Computed values

| crystal | functional | remark | migration barrier in the easiest direction minus the bulk's, plus the segregation energy [eV] |
|---|---|---|---|
| iridium self-interstitial diffusing along the symmetrical Σ3 (112)[1$\bar{1}$0] tilt boundary in CsCl-structured IrAl | RPBE | not checked against measurements | -1.65 |
| diffusion of the pair of substitutional S and a vacancy on Si sites along the (114)[1-10] symmetric tilt grain boundary in C11b WSi2 | PBEsol | not checked against measurements | -1.83 |